Pb2NiZn7O10 [P3m1] by PBE+U → lattice constant a 3.365 Å, lattice constant c 28.26 Å
Fe3NiB2 [Fmm2] by DFT-LDA → lattice constant a 4.092 Å, lattice constant b 6.929 Å, lattice constant c 7.033 Å, density 8.255 g/cm³, mean distance to the nearest neighbour 2.088 Å, shortest distance from Fe to its first shell of neighbours 2.097 Å
Nb2AsP [Imm2], -0.5% biaxial strain in the (001) plane by DFT (PBE) → volume 16.7 Å³/atom
W2Mo3 [C2/m], -1% uniaxial strain along [001] by DFT (r2SCAN) → lattice constant a 13.07 Å, lattice constant b 4.482 Å, lattice constant c 2.714 Å, density 13.82 g/cm³, mean distance to the nearest neighbour 2.714 Å, shortest distance from Mo to its first shell of neighbours 2.714 Å